Calculated properties

At the transition-state theory on RPBE with PBEsol's prefactor level, a single C atom adsorbed on Pd(111) (remark: the same calculation in r2SCAN+rVV10 missed its lab check on barriers; the program warned about an electronic state; the slab's magnetism may be an artefact) shows a rate constant k_hop(25 °C) per path, easiest direction of 1100 s⁻¹, a rate constant k_hop(100 °C) per path, easiest direction of 120000 s⁻¹, a rate constant k_hop(250 °C) per path, easiest direction of 2.4e+07 s⁻¹ and a rate constant k_hop(400 °C) per path, easiest direction of 4.6e+08 s⁻¹.

At the transition-state theory on r²SCAN+rVV10 with RPBE's prefactor level, a single Ru atom adsorbed on Ni(111) (remark: this method missed its lab check on barriers) shows a rate constant k_hop(25 °C) per path, easiest direction of 8.2e+10 s⁻¹.

At the transition-state theory on r²SCAN+rVV10 level, a single Cu adatom on Mo(110), with half a layer of O in threefold hollows (2×1) (remark: this method missed its lab check on barriers) shows a rate constant k_hop(25 °C) per path, easiest direction of 2.8e+06 s⁻¹, a rate constant k_hop(100 °C) per path, easiest direction of 4.2e+07 s⁻¹, a rate constant k_hop(250 °C) per path, easiest direction of 9.3e+08 s⁻¹ and a rate constant k_hop(400 °C) per path, easiest direction of 5.2e+09 s⁻¹.

According to transition-state theory on r²SCAN+rVV10 with RPBE's prefactor, a single Mo adatom on Co(0001) with Ru in a quarter of its top layer (remark: not checked against measurements; the added element's arrangement is assumed) has a rate constant k_hop(25 °C) per path, easiest direction of 4.3e+07 s⁻¹, a rate constant k_hop(100 °C) per path, easiest direction of 4e+08 s⁻¹, a rate constant k_hop(250 °C) per path, easiest direction of 5.1e+09 s⁻¹ and a rate constant k_hop(400 °C) per path, easiest direction of 2.1e+10 s⁻¹.

At the transition-state theory on PBEsol with r²SCAN+rVV10's prefactor level, a single Al adatom on Al(111) with a 3:1 Al:Zn mixed surface layer (remark: not checked against measurements; the added element's arrangement is assumed) shows a rate constant k_hop(25 °C) per path, easiest direction of 1.2e+10 s⁻¹, a rate constant k_hop(100 °C) per path, easiest direction of 3.7e+10 s⁻¹ and a rate constant k_hop(250 °C) per path, easiest direction of 1.4e+11 s⁻¹.

According to transition-state theory on PBEsol with r²SCAN+rVV10's prefactor, a single F atom adsorbed on Cu(111) (remark: the same calculation in r2SCAN+rVV10 missed its lab check on barriers) has a rate constant k_hop(25 °C) per path, easiest direction of 7.7e+10 s⁻¹ and a rate constant k_hop(100 °C) per path, easiest direction of 1.7e+11 s⁻¹.

According to transition-state theory on r²SCAN+rVV10, a single Cu adatom on clean ZrN(100) (remark: this method missed its lab check on barriers; the program warned about an electronic state; only a scale, as the barrier is under 3 kT) has a rate constant k_hop(25 °C) per path, easiest direction of 4.5e+11 s⁻¹, a rate constant k_hop(100 °C) per path, easiest direction of 5.7e+11 s⁻¹, a rate constant k_hop(250 °C) per path, easiest direction of 7.6e+11 s⁻¹ and a rate constant k_hop(400 °C) per path, easiest direction of 8.9e+11 s⁻¹.

At the transition-state theory on r²SCAN+rVV10 with PBEsol's prefactor level, a single copper adatom on the (111) surface of rhodium with quarter-monolayer carbon coverage (remark: not checked against measurements; the slab's magnetism may be an artefact; the added element's arrangement is assumed) shows a rate constant k_hop(25 °C) per path, easiest direction of 770000 s⁻¹, a rate constant k_hop(100 °C) per path, easiest direction of 1.6e+07 s⁻¹, a rate constant k_hop(250 °C) per path, easiest direction of 5.3e+08 s⁻¹ and a rate constant k_hop(400 °C) per path, easiest direction of 3.6e+09 s⁻¹.

At the transition-state theory on RPBE with r²SCAN+rVV10's prefactor level, a single Ru adatom on Ru(0001) with a 3:1 Ru:Ni mixed surface layer (remark: not checked against measurements; the added element's arrangement is assumed) shows a rate constant k_hop(25 °C) per path, easiest direction of 0.0031 s⁻¹, a rate constant k_hop(100 °C) per path, easiest direction of 3.6 s⁻¹, a rate constant k_hop(250 °C) per path, easiest direction of 11000 s⁻¹ and a rate constant k_hop(400 °C) per path, easiest direction of 970000 s⁻¹.

According to transition-state theory on RPBE with rev-vdW-DF2's prefactor, an adsorbed Nb monomer on clean θ-TaN(0001) (Ta-terminated) (remark: the same calculation in r2SCAN+rVV10 missed its lab check on barriers; only a scale, as the barrier is under 3 kT) has a rate constant k_hop(250 °C) per path, easiest direction of 1e+11 s⁻¹ and a rate constant k_hop(400 °C) per path, easiest direction of 1.9e+11 s⁻¹.

At the transition-state theory on PBEsol with r²SCAN+rVV10's prefactor level, Ir/W(110) (single adatom, 3% biaxial tensile strain) (remark: not checked against measurements) shows a rate constant k_hop(25 °C) per path, easiest direction of 0.0010 s⁻¹, a rate constant k_hop(100 °C) per path, easiest direction of 0.97 s⁻¹, a rate constant k_hop(250 °C) per path, easiest direction of 2500 s⁻¹ and a rate constant k_hop(400 °C) per path, easiest direction of 190000 s⁻¹.

According to transition-state theory on PBEsol with r²SCAN+rVV10's prefactor, a single Mo atom adsorbed on Ag(111) (remark: the same calculation in r2SCAN+rVV10 missed its lab check on barriers; only a scale, as the barrier is under 3 kT) has a rate constant k_hop(25 °C) per path, easiest direction of 2.7e+11 s⁻¹, a rate constant k_hop(100 °C) per path, easiest direction of 3.7e+11 s⁻¹, a rate constant k_hop(250 °C) per path, easiest direction of 5.1e+11 s⁻¹ and a rate constant k_hop(400 °C) per path, easiest direction of 6.1e+11 s⁻¹.